According to VASP (PBEsol with hybrid band edges), Cu2O, doped with 10^18 cm⁻³ Na, grown at 680 °C with anion share 0.2 and 10^−2 bar of hydrogen, annealed at 400 °C (remark: hydrogen from H2 or its compound with the anion, whichever gives it the lower chemical potential) has an acceptor level of 0.145 eV and a log10 of the compensating charge per cm³ of 17.99. According to our DFT code (r2SCAN), 950 °C-grown cubic GaN (anion share 0.7) Mg-doped to 10^16 cm⁻³ has an acceptor level of 0.127 eV.